Computed values

V at an Ir site in a-Ir$_{45}$Ta$_{55}$ (site-averaged) was studied in RPBE on r2SCAN geometries (remark: not checked against measurements; a learned potential made the glass; only 2 sites gave a value; sites were chosen for an easy hop of the host's atom), where its binding energy to a neighboring Ir vacancy (positive = attractive) equals -0.35 eV.